DFT results

Calculations on a surface Ti atom (bonded to 6 N; 3.4 Å below the surface's top heavy atom; one of 12 alike) of TiN(111), with a full layer of O in the places of the next N with r2SCAN on r2SCAN+rVV10 geometries (remark: an idealized termination) yield a net Bader charge of the titanium atom in the ground state of 1.79 e and a Q_Bader of Ti (final state, incl. core-hole charge) of 1.42 e.

With r2SCAN on r2SCAN+rVV10 geometries, we obtain for a surface Ti atom (bonded to 4 O and 2 Cl; 2.6 Å below the surface's top heavy atom) of chlorinated rutile TiO2(110), with 2.6 terminal Cl and 2.6 bridging Cl per nm² (remark: less sure, as electrons probably drifted into a level that the hole pulls down) a Q_Bader of Ti (final state, incl. core-hole charge) of 2.02 e.

Calculations on a surface Ti atom (bonded to H and 8 Si, and to C and Mg of the adsorbate; level with the adsorbate-free surface's top heavy atom) beside intact adsorbed MgCp2 on pristine (001) facet of C54-type TiSi2 (surface coverage 0.64 nm⁻²) with r2SCAN on r2SCAN+rVV10 geometries (remark: the thin slab distorts; the surface is metastable, as it has a lower form; partly dissociated, with a bond stretched by over 18%) yield a net Bader charge of the titanium atom in the ground state of 1.29 e and a Q_Bader of Ti (final state, incl. core-hole charge) of 0.88 e.